Calculated properties

| Compound | Case | Theory | Remark | Result |
|---|---|---|---|---|
| non-crystalline In–Ga–Zn oxide with [In]:[Ga]:[Zn] = 1:2:1 | O atom (of a hydroxyl; neighbours In at 2.12 Å (which has 6 O), In at 2.31 Å (6 O); H at 0.967 Å; 0.97 Å from the defect) at interstitial H (charge +1; as a hydroxyl; nearest metals In at 2.7 Å, Ga at 2.9 Å, In at 2.9 Å, Ga at 3.2 Å and Ga at 3.3 Å) | r2SCAN with half a core hole | such values missed their lab check; a learned potential made the glass; includes a lasting rearrangement of the glass | O K-edge onset energy relative to that of the same atom in the defect-free cell 2.05 eV; change in oxygen K-edge X-ray absorption centroid energy from that of the same atom without the defect 0.86 eV |
| reaction [LaF2(H2O)6]⁺ + F⁻ ⇌ [LaF3(H2O)5] + H2O in aqueous solution | - | PBE0-D3(BJ)/SMD//B3LYP-D4 with no outer waters | the same calculation in ωB97M-V/SMD missed its lab check; the method's mean absolute error on like measurements is 8.8 log units | common logarithm of the equilibrium binding constant at 25 °C 9.9 |